First-principles data

At the PBEsol on HSE06 geometries level, a Mn–N defect pair (Mn_Ga–N_i) in hexagonal GaN (charge 0, spin 5/2, about C1 symmetry, nucleus: Ga with 4 N at 1.93 to 1.96 Å, 3.1 Å from the atom with the most spin) (remark: a state with opposed spins is lower; not HSE06's ground state; the isotropic part lacks core polarization) shows an isotropic hyperfine parameter a(⁶⁹Ga) of 13.2 MHz and a ⁶⁹Ga anisotropic hyperfine parameter b (A∥ = a + 2b) of 0.87 MHz.

At the r2SCAN on HSE06 geometries level, Sr on the Ga site (Sr_Ga) in monoclinic Ga2O3 (charge 0, spin 1/2, on the Ga site with 6 O at a mean 2.00 Å, about C1 symmetry, nucleus: Ga with 6 O at 1.93 to 2.06 Å, 4.1 Å from the atom with the most spin) (remark: a lower, rearranged state exists; the isotropic part lacks core polarization; in a test radical the isotropic part was over 25% off the all-electron value) shows an isotropic hyperfine parameter a(⁶⁹Ga) of -32.8 MHz and a ⁶⁹Ga anisotropic hyperfine parameter b (A∥ = a + 2b) of 1.92 MHz.